Crystal; Space group; System; Method; Calculated band gap [eV]
TaZn4Zr5; P4/mmm, no. 123; (110) slab, 7.1 Å film; HSE06 hybrid DFT; 0.00
CuMoNbTi; F-43m, no. 216; -; HSE06 hybrid DFT; 0.00